DFT results

formula; symmetry; method; energy of formation [eV/atom]
AuSn3P; P2_1/m; r2SCAN+rVV10; 0.0
CaTi2O2(PO4)2; Fdd2; DFT-r2SCAN; -3.0
RbSiS3; P-1; r2SCAN+rVV10; -1.0
Fr3K2AgSb2; R-3m; r2SCAN+rVV10; -0.5
Cs3KHg2Cl8; P-3m1; r2SCAN+rVV10; -1.7
Li2PaSnCl8; P-1; r2SCAN+rVV10; -1.9
C8H7ClO2Ru; P2_1/c; r2SCAN+rVV10; -0.3
Zr3Ti13; Amm2; DFT-r2SCAN; 0.1
La8Cu2In; C2/m; DFT-r2SCAN; -0.2
Cu2Cr3NbS8; P222_1; DFT-r2SCAN; -0.9
Rb3CdNp2O9; P-3m1; DFT-r2SCAN; -2.4
Rb2Tc3Se6; C2/c; r2SCAN+rVV10; -0.9
Hg2In2PaI6; C2/m; r2SCAN+rVV10; -0.6
CuV2Se4; Pm; DFT-r2SCAN; -0.8
Sr4Fe4O11; Pnnm; r2SCAN+U; -2.3
CaGe3S4; Cmcm; DFT-r2SCAN; -0.7
La2ScPd4Al3; P-4m2; DFT-r2SCAN; -0.9
Ti3TaFe8; R3m; DFT-r2SCAN; -0.2
Sr4Ag3Al; Pmm2; DFT-r2SCAN; -0.2
LiTlUTe3; Cmcm; r2SCAN+rVV10; -0.9
Rb2PbW3O12; R-3m; DFT-r2SCAN; -2.1
NaCeScCl6; C2/c; r2SCAN+U; -2.4
Li4UTi3S8; R-3m; DFT-r2SCAN; -1.6
LiSi2O2(AsO4); C2/c; DFT-r2SCAN; -2.5